Calculated properties

[HSE06+D3(BJ)] interstitially incorporated H close to where an amorphous HfO₂ film meets a single layer of WS₂, 0.4 Å into the monolayer WS2 from interface 2, bonded to 1 O at charge +1, bonded to 1 Hf at charge -1 (remark: one site in one model; a metastable level; this method missed its lab check; includes rebonding): vertical 0→-1 CTL above the VBM of 1L WS₂ = 1.87 eV, reorganization energy in the final charge state, q = 0 → -1 = 0.63 eV, vertical -1→0 CTL above the VBM of 1L WS₂ = 0.22 eV, reorganization energy in the final charge state, q = -1 → 0 = 1.03 eV, mass-weighted atomic displacement on charge capture or emission, ΔQ (0/-1) = 5.2 amu^½ Å